First-principles data

r2SCAN gives BaHOBr (010) (space group Pnma) (6.5 Å slab) a film thickness (nucleus to nucleus) of 7.388 angstrom and a shortest interatomic distance of 0.962 angstrom.
LDA gives Ni2Pt2CoSi4 (11-20) (space group P3m1) (7.8 Å slab) a theoretical band gap E_g of 0.00 eV.
PET-OMat-S (machine-learned potential) gives Ga8S8TeSe3 (space group Pmm2) an incompressibility of 26 GPa.
r2SCAN+D3(BJ) predicts that Tl replacing Ga (TlGa) (site 1 of 2) in Al2Ga3InAs6 (space group C2) (on 1 of 12 sublattice sites) has a ΔE_sub of 1.17 eV.
HSE06 predicts that the (001) surface of NiTi2O5 (space group Cmcm) (9.8 Å film) has an electron affinity (EA) of 2.94 eV.
HISS predicts that Zn2TlCsSb2 (11-20) (space group P-3m1) (6.8 Å slab) has a theoretical minimum direct band gap of 0.995 eV.
HSE06 gives AuCu2La (space group Cmcm) a formation enthalpy of -0.34 eV atom⁻¹.
HSE06 gives Zn replacing Sn (ZnSn) in NiAs-type SnPt (on 1 of 24 sublattice sites) a density of electronic states g(E) within roughly 0.4 eV on either side of the Fermi level of 0.276 states/eV per atom.
HSE06 predicts that the (110) surface of Cs2Pt2NiSe4 (space group Fmmm) (5.7 Å film) has an electron affinity (EA) of 3.40 eV.
WC predicts that LiK5SbAs (space group R3m) has a formation enthalpy of -0.48 eV atom⁻¹.
r2SCAN+D3(BJ) predicts that CuPd4 (110) (space group I4/mmm) (7.7 Å slab) has a density of electronic states g(E) within roughly 0.2 eV on either side of the Fermi level of 1.456 states/eV per atom.
PBEsol gives P replacing N (PN) (6-fold site) in MnMg3N3 (space group Cmcm) (on 1 of 12 sublattice sites) (remark: doubtful: it relaxed to a cell whose proportions differ from the given one's by over 8%) a cell spin magnetic moment of 0.000 Bohr magnetons and a max. atomic spin moment m_s of 1.527 Bohr magnetons.
HISS predicts that a neutral vacant Pd site (VPd) in PdMg11Ca (space group C2/m) (supercell of 52 atoms) has a density of electronic states g(E) within roughly 0.4 eV on either side of the Fermi level of 0.406 states/eV per atom.
PBEsol predicts that Ti8Si2C3N3 (space group P-3m1) has a density of electronic states g(E) within roughly 0.4 eV on either side of the Fermi level of 0.310 states/eV per atom, a Voigt–Reuss–Hill shear modulus of 159.4 GPa, a VRH Young's modulus of 385.9 GPa, an elastic stiffness constant C11 of 418.4 GPa, an elastic stiffness constant C12 of 120.6 GPa and an elastic stiffness constant C13 of 127.2 GPa.
rVV10 predicts that a neutral S interstitial in Mo2STe3 (space group P-6m2) (48-atom cell) (remark: doubtful) has a cell spin magnetic moment of 0.285 Bohr magnetons and a max. atomic spin moment m_s of 0.084 Bohr magnetons.
r2SCAN predicts that the (101) surface of CsCuF3 (space group P4/mbm) (10.0 Å film) has an electron affinity (EA) of 5.10 eV.
r2SCAN predicts that Sc2NS (11-20) (space group P63/mmc) (8.3 Å slab) has a density of electronic states g(E) within roughly 0.2 eV on either side of the Fermi level of 0.334 states/eV per atom.
PBEsol gives Ti5Cu2Ni (space group I4/mmm) a Θ_D (elastic) of 290.4 K.
PBEsol gives Sn8AgAu6 (11-20) (space group R-3) (8.1 Å slab) a surface energy σ of 0.62 J/m².
r2SCAN predicts that P substituting for O in KScO2 (space group P63/mmc) (1 in 16) has a cell spin magnetic moment of 1 Bohr magnetons and a max. atomic spin moment m_s of 0.523 Bohr magnetons.
HSE06 gives P replacing C (PC) (site 2 of 2) in Hf5C3Sn2 (space group C2/m) (on 1 of 9 sublattice sites) (remark: doubtful) a ΔE_sub of 0.59 eV.
r2SCAN predicts that a neutral Sb vacancy in CsKAgSb (space group P21/m) (32-atom cell) (remark: doubtful: the moment doesn't fit the electron count, so bands are partly filled on this k-mesh) has a cell spin magnetic moment of 0.500 Bohr magnetons and a max. atomic spin moment m_s of 0.030 Bohr magnetons.
r2SCAN predicts that Ga3NiIr2Ti3 (space group P-62m) has a volume of 14.5 Å3/atom.
HSE06 predicts that MoO2 (space group Fm-3m) has a lattice parameter a of 4.896 angstrom, a mass density of 7.242 g/cc, a mean nearest-neighbour (NN) spacing of 2.120 angstrom and a shortest interatomic distance of 2.120 angstrom. In the lab, MoO2 (tugarinovite, P21/c) shows a density of 6.46 g/cm³.
DD-RSH-CAM predicts that a neutral vacant Cl site (VCl) in TlCaSbCl6 (space group P312) (supercell of 27 atoms) has a theoretical widest gap in the density of states around E_F of 3.131 eV, a theoretical energy gap between occupied and unoccupied states of 3.131 eV, a cell spin magnetic moment of 1 Bohr magnetons and a max. atomic spin moment m_s of 0.602 Bohr magnetons.
r2SCAN+rVV10+SOC gives Sn4AuPt2 (0001) (space group R-3m) (9.2 Å slab) a density of electronic states g(E) within roughly 0.2 eV on either side of the Fermi level of 0.593 states/eV per atom.
SOGGA gives AlCu2Sc (110) (space group Fm-3m) (6.5 Å slab) a surface energy σ of 1.76 J/m².
vdW-DF3-opt2 gives the (101) surface of Hf4NiSn (space group P4/mcc) (6.3 Å film) a workfunction of 4.03 eV.
HSE06+D3(BJ) predicts that a neutral Sc vacancy (site 2 of 2) in Sc2GeSe4 (space group R3m) (28-atom cell, from the pure elements) (remark: doubtful: it includes the strain energy of another functional's geometry) has a formation energy of 5.37 eV.
r2SCAN+rVV10 predicts that AlCu2Ni (100) (space group I-4m2) (3.6 Å slab) has a density of electronic states g(E) within roughly 0.2 eV on either side of the Fermi level of 0.534 states/eV per atom.
r2SCAN+D3(BJ) predicts that In3P2As (100) (space group C2) (6.3 Å slab) has a surface energy σ of 0.83 J/m².
HSE06 predicts that a neutral vacant O site (VO) (site 2 of 2) in ScSi2TaO8 (space group I-4) (supercell of 24 atoms) has a theoretical widest gap in the density of states around E_F of 2.836 eV and a theoretical energy gap between occupied and unoccupied states of 2.836 eV.